r2SCAN+rVV10 predicts that a single ruthenium adatom on one pseudomorphic layer of Ru on Mo(110) (remark: not checked against measurements; the search for paths was incomplete; a lower route may have been missed; it may sink or react before it hops; probably depends on the cell's size; the added element's arrangement is assumed) has a hopping diffusion barrier in the easiest direction of 0.457 eV, a hopping diffusion barrier in the second easiest direction of 0.616 eV and a barrier for exchange with a surface atom of 0.121 eV.

r2SCAN on HSE06 geometries predicts that a Si–N defect pair (Si_Hf–N_i) in monoclinic HfO2 (charge 0, spin 1/2, about C1 symmetry, nucleus: Hf with 6 O at 2.03 to 2.21 Å and 1 N at 2.32 Å, 2.32 Å from the atom with the most spin) (remark: this charge is never the stable one; the isotropic part lacks core polarization) has an isotropic ¹⁷⁷Hf hyperfine coupling a of -14.3 MHz and an axial ¹⁷⁷Hf hyperfine coupling b (A∥ = a + 2b) of -1.05 MHz.

harmonic transition-state theory on rev-vdW-DF2 predicts that the reaction SiCH3* → CH3* + Si* on Si-terminated MnP-type RhSi(011) (axes b < a < c) (remark: this method missed its lab check on barriers) has a log10 of the forward rate constant in s⁻¹ (200 °C) of 1.8, a log10 of the forward rate constant in s⁻¹ (300 °C) of 3.6, a log10 of the forward rate constant in s⁻¹ (400 °C) of 4.9 and a log10 of the backward rate constant in s⁻¹ (300 °C, per site at unit coverages) of 1.8.

r2SCAN predicts that a C–H defect pair (C_Si–H_i) in 4H-SiC (4H polytype, charge +1, Cs symmetry, local vibrational mode: the 3rd highest of 6) (remark: may lie within the host's longitudinal optical band) has a harmonic wavenumber of 998 cm-1, a harmonic wavenumber (96-site cell, one k-point) of 996 cm-1, a harmonic wavenumber (D in place of the defect's H) of 991 cm-1 and a harmonic wavenumber (¹³C in place of ¹²C at the defect's C) of 983 cm-1.

LAK on r2SCAN geometries gives an O atom (bonded to 3 In and 1 Ga; 2.93 Å from the defect) at an O vacancy holding one H (charge +1; as H on metal; the missing O was bonded to 2 In and 1 Ga; nearest metals Ga at 1.8 Å, In at 2.6 Å, In at 2.6 Å, Ga at 2.9 Å and In at 3.6 Å) in amorphous InGaO_x (In/Ga = 3/1) (remark: such values missed their lab check; a learned potential made the glass) a quadrupole coupling C_Q of ¹⁷O of 4.53 MHz.

HSE06 on r2SCAN geometries gives an O atom (bonded to 4 In; 2.84 Å from the defect) at an O vacancy (charge 0; the missing O was bonded to 3 In; nearest metals In at 1.5 Å, In at 2.1 Å, In at 2.5 Å, Zn at 2.8 Å and Zn at 3.3 Å) in amorphous In-Ga-Zn oxide (In:Ga:Zn = 4:2:3) (remark: such values missed their lab check; a learned potential made the glass) a quadrupole coupling C_Q of ¹⁷O of -3.16 MHz.

transition-state theory on r2SCAN+rVV10 predicts that the reaction Cl* + BuSH → SBu* + HCl (BuSH = butanethiol) on β-Si3N4(0001) surface with 6.0 Cl atoms and 6.0 NH groups per nm² (1.50 nm² cell, gas at 10 Pa) (remark: this method missed its lab check on sticking probabilities) has a Arrhenius activation energy of the reaction from the adsorbed state (250 °C) of 1.90 eV, a log10 of the prefactor of the reaction from the adsorbed state in s⁻¹ (250 °C) of 10.8, a log10 of the rate constant of the reaction from the adsorbed state in s⁻¹ (250 °C) of -7.4, a log10 of the reverse rate constant in s⁻¹ (250 °C) of -4.0 and a log10 of the reaction probability per collision (250 °C) of -21.4.

transition-state theory on optB88-vdW//r2SCAN+rVV10 (no better than guessing on published processes) predicts that the initial uptake of tetraisopropoxohafnium after the inhibitor aniline (100 Pa; a full layer wherever it stays) on bare W(110) as against amorphous SiO2 with 4.1 × 10¹⁴ OH/cm² (precursor at 10 Pa) (remark: r2SCAN+rVV10 missed its lab check on sticking probabilities; first steps on ideal surfaces, not a film's selectivity; one patch of a glass that a learned potential made; the slab has a lower form; this approach missed its lab check on selectivity; uptake on W(110) may be too high) has a log10 of the uptake rate on W(110) over that on SiO2 (150 °C) of 0.0, a log10 of the uptake rate on W(110) over that on SiO2 (250 °C) of 0.0 and a log10 of the uptake rate on W(110) over that on SiO2 (350 °C) of 0.0.

r2SCAN gives Co at the fcc Cu Σ19(331)[1-10] symmetric tilt grain boundary (substituting on the most open Cu site, one solute atom per 1.11 nm²) (remark: this method missed its lab check) a segregation energy from a substitutional site in bulk Cu (negative if bound) of 0.04 eV.

r2SCAN+rVV10 gives hexafluorobutadiene adsorbed on bare TiN(100) (coverage 0.86 per nm², intact) (remark: partly dissociated, with a bond stretched by over 18%; at best metastable, as a reacted form is lower in r2SCAN+rVV10) a net Bader charge on the adsorbate of -1.42 e and a work function change on adsorption of 1.50 eV.

r2SCAN gives an In atom (bonded to 6 O at 2.13 to 2.58 Å) in amorphous InGaO_x (In/Ga = 1/1) (defect-free, quenched sample 2) (remark: such values missed their lab check, which had only other elements; a learned potential made the glass) a quadrupole coupling C_Q of ¹¹⁵In of -172 MHz and a field-gradient asymmetry η of 0.43.

RPBE on rescaled r2SCAN geometries gives an additional N atom in a-Ta4N5 (in one cell, at the highest saddle of the easiest endless path, with nearby atoms N 1.47, Ta 2.04, Ta 2.20, Ta 2.32, Ta 2.49 Å away, without zero-point energy) (remark: not checked against measurements; exchange with the host's own atoms wasn't searched, and may be easier; for H in metallic glasses such barriers are mostly above the measured ones; a learned potential made the glass) an activation energy of permeation (per atom, from N2 gas) of 2.47 eV and an activation energy of diffusion of 3.67 eV.

one-shot HSE06 on r2SCAN+rVV10 orbitals and geometries predicts that a (10-10)-cut slab of B4 (wurtzite, P63mc) GaN with 6 cationic layers and vacuum on both sides (2×1 cell, with 2 H2O taken up on each face per 33 Å² cell) (remark: not checked against measurements; sensitive to the arrangement of H; the k-mesh can miss a band edge) has an ionisation energy (mean of both faces) of 7.04 eV, an electron affinity (mean of both faces) of 3.54 eV and a calculated band gap (counting any surface states) of 3.50 eV.

ωB97M-V/SMD//B3LYP-D4 with no outer waters predicts that [Hf(C2H3O2)(OH)4(H2O)]- (solvent: water) (octahedral, singlet, ligand bound by 1 carboxyl O; ligand, in any protonation state: acetate) has an intrinsic atomic orbital charge on Hf of 1.67 e, an intrinsic atomic orbital charge on the acetate ligand of -0.62 e, a mean intrinsic atomic orbital charge per hydroxide ligand of -0.53 e, an intrinsic atomic orbital charge on the water ligand of 0.07 e and an intrinsic atomic orbital charge on the most positive H of 0.420 e.

harmonic transition-state theory on r2SCAN+rVV10//rev-vdW-DF2 gives the reaction Ta(N(CH3)2)(NH2)* → Ta(N(CH3)2)(NH)* + H* on N-terminated ε-TaN(10-11) (remark: the same calculation in rev-vdW-DF2 missed its lab check on barriers) a log10 of the forward rate constant in s⁻¹ (200 °C) of 6.9, a log10 of the forward rate constant in s⁻¹ (300 °C) of 8.2, a log10 of the forward rate constant in s⁻¹ (400 °C) of 9.1 and a log10 of the backward rate constant in s⁻¹ (300 °C, per site at unit coverages) of -2.2.

r2SCAN predicts that an O atom (bonded to 2 In and 1 Ga; 3.99 Å from the defect) at an O vacancy (charge 0; the missing O was bonded to 1 In and 2 Ga; nearest metals In at 1.6 Å, Ga at 1.7 Å, Ga at 2.9 Å, In at 3.1 Å and Zn at 3.4 Å) in amorphous In-Ga-Zn-O (In:Ga:Zn = 1:2:1) (remark: such values missed their lab check; a learned potential made the glass; includes a lasting rearrangement of the glass; the sign means little, as η is near 1) has a quadrupole coupling C_Q of ¹⁷O of 5.31 MHz and a field-gradient asymmetry η of 0.93.

B2GP-PLYP-D3(BJ)//ωB97X-D3(BJ) gives gaseous Zn(SMe) (name: (methanethiolato)zinc) (remark: not checked against measurements) a vertical ionization energy of 7.80 eV, an adiabatic ionization energy of 7.75 eV, a vertical electron affinity of 1.40 eV, an adiabatic electron affinity of 1.63 eV and an anion vertical detachment energy of 1.88 eV.

B2GP-PLYP-D3(BJ)//ωB97X-D3(BJ) predicts that the gas-phase ion-pair formation e⁻ + [AlMe2Cl]2 → AlMe2Cl⁺ + AlMe2Cl⁻ + e⁻ (remark: not checked against measurements) has a thermochemical threshold energy at 0 K of 10.50 eV.

r2SCAN+rVV10 on rev-vdW-DF2 geometries gives an ordered monolayer of the thiol C18H38S (R-SH → RS* + H*, R = octadecyl, H* on a surface anion) on pristine (101) face of TiO2 in the anatase structure (5.17 molecules per nm², 2 per cell) (remark: not checked against measurements; not every molecule is bonded to the surface; protons moved, so the layer isn't quite the equation's product) a reaction energy per molecule (from the uncoated surface and the gas, negative if favourable) of -2.22 eV.

rev-vdW-DF2 predicts that a vacancy of W in free-standing monolayer WS2 (2H) under 2% biaxial compression (remark: not checked against measurements) has a formation energy when neutral (from bcc W) of 6.57 eV, a formation energy when neutral (W-rich) of 6.57 eV and a formation energy when neutral (S-rich) of 4.12 eV.

optB88-vdW//rev-vdW-DF2 predicts that loss of a C atom from CCHCHCC* to the Ir(211) surface, leaving CCHCHC* + C* (remark: not checked against measurements) has a reaction energy (each species adsorbed separately) of -0.05 eV.

transition-state theory on HSE06-D3(BJ)//r2SCAN+rVV10 predicts that the reaction O-H* + Si(nBu)(OH)3 → O-Si(nBu)(OH)2* + H2O (Si(nBu)(OH)3 = butyltrihydroxysilane) on non-crystalline SiO2 with 4.1 surface OH groups per square nanometer (1.45 nm² cell, gas at 10 Pa) (remark: r2SCAN+rVV10 missed its lab check on sticking probabilities; one patch of a glass that a learned potential made; the slab has a lower form; with estimated vibrations) has a log10 of the rate constant of the reaction from the adsorbed state in s⁻¹ (250 °C) of 0.2.

r2SCAN ΔSCF gives a Zn atom (neighbours O at 1.94, 1.96 and 1.98 Å; H at 1.64 Å; nearest metal Zn at 2.85 Å; 1.64 Å from the defect) at interstitial H (charge -1; as H on metal; nearest metals Zn at 1.6 Å, In at 2.1 Å, Zn at 2.1 Å, Ga at 3.0 Å and In at 3.2 Å) in low-density amorphous InGaZnO4 (4.75 g/cm³) (remark: not checked against measurements; a learned potential made the glass; usually not the lowest form at this charge; without the cell's charged background, about 0.2 eV higher per unit of positive charge) a core-level Zn 2p binding-energy shift (relative to its element's mean in the defect-free film) of -0.27 eV.

PBEsol ΔSCF on r2SCAN+rVV10 geometries predicts that a surface Ru atom (bonded to 9 Ru, and to O of the adsorbate; 1.2 Å below the adsorbate-free surface's top heavy atom) beside intact adsorbed acetylacetone (enol) on Ru(0001) with a quarter monolayer of atomic oxygen adsorbed at hcp hollows in a (2×2) arrangement (coverage 0.99 per nm²) (remark: its lab check passed, but had no case like this) has a core-level Ru 3d5/2 binding energy (from the Fermi level, calibrated to one measured line) of 279.77 eV and a core-level Ru 3d5/2 binding-energy shift (relative to the substrate's own line) of -0.22 eV.

PBE0-D3(BJ) on r2SCAN+rVV10 geometries gives the reaction Si-N + H2O → Si-OH + H-N of one molecule with one Si-N bond in hydrogenated amorphous silicon carbon nitride (SiCN:H) with 21 at.% H (model composition Si46N32C26H28) (at one 1.81 Å bond picked as typical, with the attacked Si bonded to 3 N and 1 C, and the leaving N to 3 Si at angles of 113° and 121° to the bond) (remark: the same calculation in r2SCAN+rVV10 missed its lab check on reaction energies; the glass is a bond-switching model; other bonds change too; this glass's gap and easiest reactions may be those of defects) a reaction energy (from the free gas and the empty glass, negative if favourable) of 0.92 eV.

r2SCAN+rVV10 gives a free-standing (011) film of 8 cation layers cut from polar orthorhombic (Pca21) ZrO2 (polar axis c, 1×2 cell, with 3 × (F⁻ added on the positive face and O replaced by F on the negative face) per 76 Å² cell) (remark: not checked against measurements; it may have no barrier to the lower form; only metastable) a mean bond length of O bound to 3 cations (at the polarization's negative face) of 2.11 Å and a mean Bader charge of O bound to 3 cations (at the polarization's negative face) of -1.31 e.

r2SCAN+rVV10 predicts that layered hexagonal (held flat) GaN with B on 8.33% of the cation sites (clamped to the wurtzite phase's (0001) plane at -1% biaxial strain, one quasi-random Ga44B4N48 cell) has an effective coordination number of Ga of 3.2, a mean bond length of Ga of 1.845 Å, an effective coordination number of B of 3.0, a mean bond length of B of 1.470 Å, an effective coordination number of N of 2.7 and a mean bond length of N of 1.755 Å.

B3LYP-D4/C-PCM gives the first transition state in the aqueous cleavage of the Ge-Si bond of Ge(SiH3)(OH)2-SiH3 (a cluster model of SiGe) by F⁻ (2 further explicit waters, etchant at 1 mol/L, associative path; at this point: Ge-F forms) a Ge-Si distance (bond to the leaving group) of 2.384 Å, a magnitude of the imaginary frequency of 78 cm-1, a Ge-F distance (forming bond) of 2.425 Å and an angle between the forming bond and the bond to the leaving group of 74 degrees.

r2SCAN+rVV10 gives one NH3 molecule in BPSG (Si28B6P4O75 model, Si:B:P = 14:3:2) (at one cell's bottleneck, in a ring of 5 Si, 1 B, 1 P and 7 O atoms, centred 2.14 Å from the nearest atom of the undisturbed glass, closest contact H to O 2.12 Å, at the transition state) (remark: the glass is a bond-switching model; a lower path may be missing) a Bader charge of the molecule of 0.05 e, a longest bond length in the molecule of 1.021 Å, a largest displacement of an atom of the glass of 0.63 Å and a strain energy of the glass of 0.74 eV.

r2SCAN on r2SCAN+rVV10 geometries gives the reaction Si-N + H2 → Si-H + H-N of one molecule with one Si-N bond in amorphous-phase Si2N2O (at one 1.73 Å bond picked as typical, with the attacked Si bonded to 1 O and 3 N, and the leaving N to 3 Si at angles of 86° and 119° to the bond) (remark: barely checked against measurements; a learned potential made the glass; other bonds change too; probably about 0.2 eV too low, to judge by coupled cluster on molecules; the highest of 3 saddles; the attacked bond doesn't fully break) a transition-state energy (relative to the free gas and the empty glass) of 2.91 eV and an activation barrier (from the molecule's lowest state beside the bond) of 1.89 eV.

r2SCAN + Boltzmann transport with a constant mean free path predicts that Lu4PdGa12 in Im-3m (r2SCAN structure) (remark: this method missed its lab check; the bands' parts of the mean Hall coefficient nearly cancel, so unequal scattering could change even its sign) has an ordinary weak-field Hall coefficient at 295 K (negative if electron-like) of 3.61 ×10⁻¹⁰ m³/C.

RPBE//r2SCAN+rVV10 gives the reaction OH(surface) + 1/2 Cl2(g) → Cl(surface) + 1/2 O2(g) + 1/2 H2(g) on AlN(10-10), with one OH on each top Al and one H on each top N, after replacing 1.1 OH per nm² by Cl (0.93 nm² cell) (remark: not checked against measurements; the starting surface has a lower form) a mean reaction energy (from zero up to this coverage) of 1.34 eV.